[BiCl3(H2O)3] (solvent: water), octahedral coordination, spin singlet / B3LYP-D4/C-PCM with no outer waters / shortest Bi–Cl bond distance: 2.605 angstrom / maximum Bi–Cl bond length: 2.616 angstrom / shortest Bi–Ow bond distance: 2.666 angstrom / longest Bi–O(aqua) distance: 2.687 angstrom